PBEsol+SOC run on fergusonite CeNbO4(010) surface, 5.6 Å thick film (remark: doubtful: differences from other cells or methods may come from unequal k-meshes, smearings or other settings) finished: largest single-atom μ_orb (magnitude) = 0.995 Bohr magnetons